First-principles data

| formula | case | theory | remark | result |
|---|---|---|---|---|
| gaseous GaMe3(NH3) | name: amminetrimethylgallium | r²SCAN-D4//ωB97X-D3(BJ) | not checked against measurements; the ion is at best metastable | VDE of the anionic complex of weakly interacting fragments 0.90 eV |
| gaseous ZrI2 | name: zirconium diiodide | CCSD(T)//ωB97X-D3(BJ) | not checked against measurements; a ground state's spin is unsure; probably a little low, as the bonds to iodine come out too short | VDE of the anion 1.68 eV |
| gaseous ZnEt2(NH3) | name: amminediethylzinc | ωB97M-V//ωB97X-D3(BJ) | not checked against measurements; more diffuse functions might bind the anion more; the ion is at best metastable | VDE of the anionic complex of weakly interacting fragments 0.20 eV |
| gaseous WO | name: tungsten monoxide | ωB97M-V//ωB97X-D3(BJ) | not checked against measurements; includes a large, rough spin-orbit shift | VDE of the anion 1.12 eV |
| gaseous MoF5(SMe) | name: pentafluoro(methanethiolato)molybdenum | ωB97M-V//ωB97X-D3(BJ) | not checked against measurements; spin-contaminated | VDE of the anion 4.44 eV |
| gaseous ZnMe2(NCMe) | name: (acetonitrile)dimethylzinc | PBE0-D3(BJ)//ωB97X-D3(BJ) | not checked against measurements; the ion is at best metastable | VDE of the anion 1.47 eV |
| gaseous IrCp(C2H4)(CO) | name: carbonyl(cyclopentadienyl)(ethylene)iridium | ωB97M-V//ωB97X-D3(BJ) | not checked against measurements; the ion is at best metastable | VDE of the anion 0.65 eV |
| gaseous Rh(C5Me5)(CO) | name: carbonyl(pentamethylcyclopentadienyl)rhodium | PBE0-D3(BJ)//ωB97X-D3(BJ) | not checked against measurements; lacks the spin-orbit correction | VDE of the anion 1.49 eV |
| gaseous ClCN | name: cyanogen chloride | PBE0-D3(BJ)//ωB97X-D3(BJ) | not checked against measurements | VDE of the anion 3.99 eV |
| gaseous CH2FI | name: fluoroiodomethane | ωB97M-V//ωB97X-D3(BJ) | not checked against measurements; spin-contaminated; not a one-electron transition, so may not be a spectrum's first strong band | VDE of the anionic complex of weakly interacting fragments 3.16 eV |
| gaseous Zr(NEtMe) | name: (ethylmethylamido)zirconium | CCSD(T)//ωB97X-D3(BJ) | not checked against measurements | VDE of the anion 0.50 eV |
| gaseous PdCpF | name: (cyclopentadienyl)fluoropalladium | r²SCAN-D4//ωB97X-D3(BJ) | not checked against measurements | VDE of the anion 2.34 eV |
| gaseous WCp | name: (cyclopentadienyl)tungsten | B2GP-PLYP-D3(BJ)//ωB97X-D3(BJ) | not checked against measurements; a ground state's spin is unsure; spin-contaminated | VDE of the anion 0.69 eV |
| gaseous CH2FCH2F | name: 1,2-difluoroethane | B2GP-PLYP-D3(BJ)//ωB97X-D3(BJ) | not checked against measurements; an electronic state is unsure; the ion is at best metastable | VDE of the anionic complex of weakly interacting fragments 4.20 eV |
| gaseous SiHF2Cl | name: chlorodifluorosilane | PBE0-D3(BJ)//ωB97X-D3(BJ) | not checked against measurements; the ion is at best metastable | VDE of the anion 2.46 eV |
| gaseous Ni(iPr-amd) | name: (N,N'-diisopropylacetamidinato)nickel | ωB97M-V//ωB97X-D3(BJ) | not checked against measurements; spin-contaminated; lacks the spin-orbit correction; not a one-electron transition, so may not be a spectrum's first strong band | vertical detachment energy of the rearranged anion 1.38 eV |
| gaseous HfF4(NHMe2) | name: (dimethylamine)tetrafluorohafnium | PBE0-D3(BJ)//ωB97X-D3(BJ) | not checked against measurements; the ion is at best metastable | VDE of the anion 0.96 eV |
| gaseous Mo(NtBu)2 | name: bis(tert-butylimido)molybdenum | B2GP-PLYP-D3(BJ)//ωB97X-D3(BJ) | not checked against measurements; spin-contaminated; an electronic state is unsure | VDE of the anion 2.30 eV |
| gaseous Rh(OH) | name: hydroxorhodium | r²SCAN-D4//ωB97X-D3(BJ) | not checked against measurements; a ground state's spin is unsure; not a one-electron transition, so may not be a spectrum's first strong band | VDE of the anion 1.20 eV |
| gaseous IrClBr3 | name: tribromochloroiridium | CCSD(T)//ωB97X-D3(BJ) | not checked against measurements | VDE of the anion 4.62 eV |
| gaseous W(OH)2 | name: dihydroxotungsten | CCSD(T)//ωB97X-D3(BJ) | not checked against measurements | VDE of the anion 1.34 eV |
| gaseous SiHMeCl2 | name: dichloro(methyl)silane | B2GP-PLYP-D3(BJ)//ωB97X-D3(BJ) | not checked against measurements; the ion is at best metastable | VDE of the anion 2.30 eV |
| gaseous SiBr(NMe2)3 | name: bromotris(dimethylamino)silane | B2GP-PLYP-D3(BJ)//ωB97X-D3(BJ) | not checked against measurements; the ion is at best metastable | VDE of the anion 1.71 eV |
| gaseous CHCl2I | name: dichloroiodomethane | r²SCAN-D4//ωB97X-D3(BJ) | not checked against measurements; not a one-electron transition, so may not be a spectrum's first strong band | VDE of the anionic complex of weakly interacting fragments 3.22 eV |
| gaseous RhCp(NH3) | name: ammine(cyclopentadienyl)rhodium | B2GP-PLYP-D3(BJ)//ωB97X-D3(BJ) | not checked against measurements; the ion is at best metastable | vertical detachment energy of the rearranged anion 0.78 eV |
| gaseous CF3CF=CHF | name: (Z)-1,2,3,3,3-pentafluoropropene | ωB97M-V//ωB97X-D3(BJ) | not checked against measurements; the ion is twisted about the double bond; the ion is at best metastable | VDE of the anion 1.52 eV |
| gaseous Ni(NH3) | name: amminenickel | B2GP-PLYP-D3(BJ)//ωB97X-D3(BJ) | not checked against measurements | VDE of the anionic complex of weakly interacting fragments 1.47 eV |
| gaseous FeF(CO)2 | name: dicarbonylfluoroiron | ωB97M-V//ωB97X-D3(BJ) | not checked against measurements; spin-contaminated | VDE of the anion 2.19 eV |
| gaseous HfCl(NMe2)3 | name: chlorotris(dimethylamido)hafnium | ωB97M-V//ωB97X-D3(BJ) | not checked against measurements; the ion is at best metastable | VDE of the anion 0.92 eV |
| gaseous Ru(CO)(PMe3) | name: carbonyl(trimethylphosphine)ruthenium | PBE0-D3(BJ)//ωB97X-D3(BJ) | not checked against measurements | VDE of the anion 0.87 eV |
| gaseous RuHF3 | name: trifluorohydridoruthenium | B2GP-PLYP-D3(BJ)//ωB97X-D3(BJ) | not checked against measurements | VDE of the anion 4.07 eV |
| gaseous SrI | name: strontium monoiodide | PBE0-D3(BJ)//ωB97X-D3(BJ) | not checked against measurements; probably a little low, as the bonds to iodine come out too short | VDE of the anion 1.18 eV |